Computed values

[HSE06] TiNa₂Se₃ [Imm2, #44], on the lattice of Ag2TiSe3: calculated band gap = 2.54 eV